First-principles data

elementary step CNH* → CN* + H* at the Ni/Si-terminated (111) surface of NiSi
functional: optB88-vdW//rev-vdW-DF2
remark: not checked against measurements
ΔE_r (each adsorbed species calculated separately): -0.21 eV

In-Ga-Zn oxide (amorphous, 1:3:6 metal atomic ratio), Zn atom (bonded to 4 O; 3.94 Å from the defect) at an O vacancy (charge 0; the missing O was bonded to 2 Ga and 1 Zn; nearest metals Ga at 1.3 Å, Ga at 1.3 Å, Zn at 3.0 Å, Zn at 3.0 Å and Zn at 3.5 Å)
functional: LAK on r2SCAN geometries
remark: such values missed their lab check; a learned potential made the glass; includes a lasting rearrangement of the glass
⁶⁷Zn quadrupolar coupling constant C_Q: 28.4 MHz